Crystal  Space group  Method  Remark  E − E(Cmcm) [meV/atom]
InVO4  #30  LDA (VWN)  doubtful: it includes the strain energy of another functional's geometry  23.44
NbSi  #221  WC  doubtful: it includes the strain energy of another functional's geometry  372.0
ZrSi  #216  optPBE-vdW  -  1235
HfSi  #194  DFT (LDA)  doubtful: it includes the strain energy of another functional's geometry  785.1